Simulation summary

Crystal, System, Method, Remark, "Reaction energy referenced to isolated reactants, with the products fully separated [eV]"
As DB with three Ga back bonds near the HfO₂/(110) GaAs interface, "1.2 Å into the GaAs from interface 2, the lower (110) face of GaAs against HfO2, total charge 0, reaction: As• + H2 → As-H + H", RPBE, one path at one site in one model; not checked against measurements, 1.89
Ga dangling bond with two As and one O back-bond near the Al₂O₃/Ga-terminated GaAs(001) interface, "0.5 Å into the GaAs from interface 2, the lower cation-terminated (001) face of GaAs against Al2O3, total charge 0, reaction: Ga• + HF → Ga-F + H", r2SCAN+rVV10, one path at one site in one model; not checked against measurements, 0.27
"threefold-coordinated C adatom atop a second-layer C, bonded to three Si and carrying a dangling bond, near the SiO₂/4H-SiC interface on the polar faces", "0.5 Å into the amorphous SiO2 from interface 1, the Si face, (0001), of 4H-SiC against SiO2, total charge 0, reaction: C• + HF → C-F + H", HSE06, one path at one site in one model; an end point may not be fully relaxed; not checked against measurements, 1.19
N DB with two Ga back bonds and one Al back bond near the Si₃N₄/Al₀.₂₅Ga₀.₇₅N interfaces on the polar faces, "0.8 Å into the Al0.25Ga0.75N from interface 2, the N face, (000-1), of Al0.25Ga0.75N against Si3N4, total charge 0, reaction: N• + H2 → N-H + H", RPBE, one path at one site in one model; not checked against measurements, -0.03
Ga dangling bond backed by two As atoms and one O atom near the Al₂O₃ interface with the cation-terminated (001) face of In₀.₅Ga₀.₅As, "0.5 Å into the In0.5Ga0.5As from interface 1, the upper cation-terminated (001) face of In0.5Ga0.5As against Al2O3, total charge 0, reaction: Ga• + HCl → Ga-Cl + H", HISS, one path at one site in one model; not checked against measurements, 0.50